DFT results

compound & system & functional & remark & result \\
\hline
near-interface V_W in a-Al₂O₃/1L WSe₂ & 3.2 Å into the monolayer WSe2 from interface 2, at a site bonded to 6 Se, Fermi level at the VBM of monolayer WSe2, against bcc W & r2SCAN+rVV10 & one site in one model; includes a wider rearrangement of the stack; the carrier is trapped on other atoms nearby; not converged with the cell's size; not checked against measurements & E^f (q = -4) 9.20 eV \\
SiH2CH3 adsorbed on Ni/Si-terminated NiSi(111) precovered with 1.9 dmap per nm² & 1.54 nm² cell, dmap: 1-dimethylamino-2-propoxide & r2SCAN+rVV10//rev-vdW-DF2 & the same calculation in rev-vdW-DF2 missed its lab check on clean surfaces; the layer has a lower arrangement that the search missed & reaction energy to form it from the gases CH₄, SiH₄ and H₂ -0.70 eV \\
CCCHCHCC adsorbed on Ir(100) & - & rev-vdW-DF2 & this method missed its lab check & formation energy referenced to gas-phase CH₄ and H₂ 5.81 eV \\
OOH adsorbed on (CH₃)₃CN-precovered Mo(110) with 2.9 (CH₃)₃CN per nm² & supercell area of 1.75 nm² & rev-vdW-DF2 & this method missed its lab check on clean surfaces; an adsorbed state may be short-lived; only a state on top of the layer, and a chemisorbed one may have been missed & formation energy referenced to gas-phase H₂O and H₂ 4.55 eV \\
interstitial hydrogen near the Al₂O₃/Ge(001) heterointerface & 0.2 Å into the Ge from interface 1, the upper (001) face of Ge against Al2O3, bonded to 1 O at charge +1, bonded to 1 Ge at charge -1, Fermi level at the VBM of Ge, against H2 molecules & HSE06 & one site in one model; not checked against measurements & E^f (q = -1) 0.75 eV \\
one excess H₂O, molecular or hydrolysed into two hydroxyls, in a-GaZnO (Ga:Zn = 5:1) & at a site beside a void where it rests at charge 0 as a whole molecule, with O bonded to Ga at 2.05 Å, Fermi level at the conduction band minimum, against water vapour & DD-PBE0 & a learned potential made the glass; not checked against measurements, and a related check on crystals missed; without dispersion; one site in one model; includes a lasting rearrangement of the glass & defect formation energy E^f[X^q] for q = 0 -0.43 eV \\
NH2NH adsorbed on Ru(10-15) precovered with 8.9 O per nm² & 1.35 nm² cell & RPBE//rev-vdW-DF2 & the same calculation in rev-vdW-DF2 missed its lab check on clean surfaces; the layer rearranges into a higher form than its reference, and a lower one may exist; the search may have missed a lower arrangement of the layer & formation energy referenced to gas-phase NH₃ and H₂ 1.54 eV; shift in adsorption energy vs. the clean surface (positive if weaker) 0.60 eV \\
H(ads) on NiAl(110) with mixed Al–Ni termination and 22.4 Ni(ads) per nm² already present & supercell area of 0.94 nm² & rev-vdW-DF2 & this method missed its lab check on clean surfaces & formation energy E_f with respect to gaseous H₂ -0.60 eV; shift in adsorption energy vs. the clean surface (positive if weaker) -0.29 eV \\
atomic Si adsorbed on Al/Cu-terminated θ-CuAl2(101) & - & rev-vdW-DF2 & this method missed its lab check & formation energy referenced to gas-phase SiH₄ and H₂ -0.05 eV \\
missing oxygen atom in amorphous Sn-Zn oxide with an Sn-to-Zn atomic ratio of 2:1 & site-averaged, EF at the CBM, relative to ½O₂ & r2SCAN & a learned potential made the glass; not checked against measurements; some of its traps are shallow in r2SCAN, and may ionise in a larger cell & defect formation energy E^f[X^q] for q = 0 3.42 eV \\
iron on the gallium site near the interface of a-Al₂O₃ on a-InGa₃Zn₂O₈ & 0.4 Å into the amorphous InGa3Zn2O8 from interface 1, at a site bonded to 4 O, Fermi level at the VBM of amorphous InGa3Zn2O8, against bcc Fe and α-Ga & HSE06 & one site in one model; a hybrid's energy for a metal is a doubtful reference; not checked against measurements & E^f (q = 0) 0.63 eV; E^f (q = -1) 3.89 eV \\
SiH2I adsorbed on Ni-terminated δ-Ni2Si(100) (axes b < a < c) precovered with 5.7 Cl per nm² & 1.05 nm² cell & RPBE//rev-vdW-DF2 & the same calculation in rev-vdW-DF2 missed its lab check on clean surfaces & reaction energy to form it from the gases SiH₄, HI and H₂ -1.30 eV \\